Simulation summary

1. H/Si(110) (H-capped everywhere but the reacting site), band of the bend of SiH bonded to three Si (4 modes per cell) at the reacting site before the step PH3(g) → PH2* + H* (at two bonded surface atoms (bare Si and bare Si)), A_cell = 1.3 nm²: DFT-PBEsol (remark: not checked against measurements) IR intensity per cell from the dynamic dipole normal to the surface 1.4 km/mol
2. α-cristobalite SiO2(101) with a single-silanol density of 4.9 nm⁻², band of the antisymmetric deformation of CH3 bonded to N (8 modes per cell) at the reacting site after the step O-H* + HfCp(NMe2)3 → O-Hf(C5H5)(NMe2)2* + HNMe2, A_cell = 1.6 nm²: DFT-PBEsol (remark: not checked against measurements; the product may have lower forms) IR intensity per cell from the dynamic dipole normal to the surface 44 km/mol
3. otherwise hydrogen-passivated Si0.5Ge0.5(001)-2×1 surface, band of the antisymmetric Si-H stretch of SiH3 bonded to Si (4 modes per cell) at the reacting site after the step Si2H6(g) → SiH3* + SiH3* (at the two atoms of one dimer (bare Si and bare Si)), A_cell = 2.5 nm²: DFT-PBEsol (remark: not checked against measurements; the product may have lower forms) IR intensity per cell from the dynamic dipole normal to the surface 14 km/mol
4. 2×1-reconstructed (100) face of germanium with one hydrogen atom chemisorbed on every dimer atom, band of the antisymmetric Hf-N stretch of N bonded to two C and Hf (mixed with the rock of CH3 bonded to N; 2 modes per cell) at the reacting site after the step Ge-H* + Hf(NMe2)4 → Ge-Hf(NMe2)3* + HNMe2, A_cell = 1.3 nm²: DFT-PBEsol (remark: not checked against measurements; the product may have lower forms; rough, from few k-points) per-cell infrared absorption intensity summed over x and y in the surface plane 83 km/mol
5. β-phase Si3N4 (0001) surface with areal densities of 6.0 NH2/nm² and 6.0 NH/nm², band of the wag of NH2 bonded to Mo and Si (mixed with the twist of NH2 bonded to Mo and Si; one mode per cell) at the reacting site after the step Mo(CO)6 → Mo(CO)5* + CO, A_cell = 1.5 nm²: r²SCAN+rVV10 (remark: not checked against measurements; the product may have lower forms) IR intensity per cell from the dynamic dipole normal to the surface 48 km/mol
6. bare Ru(0001), band of the skeletal bend at CH bonded to two C and Ru (mixed with the skeletal bend at C bonded to two C and N; 2 modes per cell) at the reacting site after the step aniline → NHPh* + H* (aniline dissociates at a bond to H), 1.0 nm² cell: r²SCAN+rVV10 (remark: not checked against measurements; the product may have lower forms) IR intensity per cell from the dynamic dipole normal to the surface 0.4 km/mol
7. hydroxyl-terminated α-Al2O3(0001) (15.3 μ-OH/nm²), band of the bend of OH bonded to two Al (the 3rd highest in wavenumber of 3 such; one mode per cell) at the reacting site before the step O-H* + Hf(MeCp)2Me(OMe) → O-Hf(MeCp)2(OMe)* + CH4, A_cell = 1.4 nm²: DFT-PBEsol (remark: not checked against measurements; less sure, as it couples to atoms that were held; rough, from few k-points) per-cell infrared absorption intensity summed over x and y in the surface plane 780 km/mol
8. hydroxylated bixbyite-phase In2O3(111) with 3.4 × 10¹⁴ bridging OH per cm², band of the O-H stretch of OH bonded to two In (one mode per cell) at the reacting site before the step O-H* + MoO2Cl2 → O-MoO2Cl* + HCl, A_cell = 1.8 nm²: r²SCAN+rVV10 (remark: not checked against measurements) IR intensity per cell from the dynamic dipole normal to the surface 11 km/mol
9. hydroxylated m-HfO2(-111) (per nm²: 2.3 terminal OH, 2.3 μ-OH, 2.3 H2O), band of the free O-H stretch of hydrogen-bonded OH2 bonded to Hf (3 modes per cell), A_cell = 1.3 nm²: DFT-PBEsol (remark: not checked against measurements) IR intensity per cell from the dynamic dipole normal to the surface 0.3 km/mol